Simulation summary

According to r2SCAN meta-GGA, the 180° domain wall on (21-30) in wurtzite AlN (an IDB* with a kink every 2½ cells, whose step moves those kinks, at -1% biaxial strain across the polar axis) (remark: not checked against measurements) has a wall energy of 292 mJ/m², a barrier for the whole wall to move one step of 222.4 mJ/m² and a change in polarization across the wall of 278.8 μC/cm².
According to LDA on r2SCAN+rVV10 geometries, the (110) 180° domain wall in tetragonal BaTiO₃ (at -1.5% biaxial strain across the polar axis) (remark: not checked against measurements) has a wall energy of 23.7 mJ/m².